{"formula": "the gas-phase ion-pair formation e⁻ + AlMe(SiMe3) → AlMe⁺ + SiMe3⁻ + e⁻", "xc": "B2GP-PLYP-D3(BJ)//ωB97X-D3(BJ)", "remark": "not checked against measurements", "thermodynamic threshold (T = 0 K) [eV]": 8.33}
{"formula": "Cl⁻ production by DEA to gas-phase IrCl(OH) with Ir(OH) as the neutral fragment", "xc": "ωB97M-V//ωB97X-D3(BJ)", "remark": "not checked against measurements", "thermodynamic threshold (T = 0 K) [eV]": 0.44}
{"formula": "the gas-phase dissociative ionization e⁻ + ReI → Re + I⁺ + 2 e⁻", "xc": "CCSD(T)//ωB97X-D3(BJ)", "remark": "not checked against measurements; includes a large, rough spin-orbit shift; a ground state's spin is unsure", "thermodynamic threshold (T = 0 K) [eV]": 12.15}
{"formula": "gas-phase electron–TiHCl₂ collision process yielding the TiHCl⁺ fragment ion, a neutral Cl atom and 2 free electrons", "xc": "r2SCAN-D4//ωB97X-D3(BJ)", "remark": "not checked against measurements", "thermodynamic threshold (T = 0 K) [eV]": 12.53}
{"formula": "gas-phase ion-pair formation e⁻ + P(OEt) → P⁻ + OEt⁺ (rearranged) + e⁻", "xc": "r2SCAN-D4//ωB97X-D3(BJ)", "remark": "not checked against measurements", "thermodynamic threshold (T = 0 K) [eV]": 8.86}
{"formula": "gas-phase dissociative ionization e⁻ + Htriaz → (CH3)2CHNN⁺ (as loosely held pieces) + NHiPr + 2 e⁻", "case": "parent molecule: 1,3-diisopropyltriazene", "xc": "r2SCAN-D4//ωB97X-D3(BJ)", "thermodynamic threshold (T = 0 K) [eV]": 8.42}
{"formula": "gas-phase ion-pair formation e⁻ + Ti(NEt2)2 → Ti(NEt2)⁻ + NEt2⁺ (rearranged) + e⁻", "xc": "B2GP-PLYP-D3(BJ)//ωB97X-D3(BJ)", "remark": "not checked against measurements", "thermodynamic threshold (T = 0 K) [eV]": 8.05}
{"formula": "gas-phase ion-pair formation e⁻ + BCl2(OtBu) → BCl(OtBu)⁺ + Cl⁻ + e⁻", "xc": "r2SCAN-D4//ωB97X-D3(BJ)", "remark": "not checked against measurements", "thermodynamic threshold (T = 0 K) [eV]": 7.55}
{"formula": "the gas-phase dissociative ionization e⁻ + MoClBr2 → MoBr2⁺ + Cl + 2 e⁻", "xc": "PBE0-D3(BJ)//ωB97X-D3(BJ)", "remark": "not checked against measurements", "thermodynamic threshold (T = 0 K) [eV]": 12.34}
{"formula": "the gas-phase ion-pair formation e⁻ + SiMeBr3 → SiMeBr2⁺ + Br⁻ + e⁻", "xc": "B2GP-PLYP-D3(BJ)//ωB97X-D3(BJ)", "remark": "not checked against measurements", "thermodynamic threshold (T = 0 K) [eV]": 7.78}
{"formula": "electron-induced heterolysis SO(OH)₂ → SO(OH)⁺ + OH⁻ in the gas phase", "case": "parent molecule: sulfurous acid", "xc": "PBE0-D3(BJ)//ωB97X-D3(BJ)", "remark": "not checked against measurements", "thermodynamic threshold (T = 0 K) [eV]": 10.38}
{"formula": "gas-phase dissociative electron attachment e⁻ + ZrEtCl2 → ZrCl2 + C2H5⁻", "xc": "B2GP-PLYP-D3(BJ)//ωB97X-D3(BJ)", "remark": "not checked against measurements", "thermodynamic threshold (T = 0 K) [eV]": 3.32}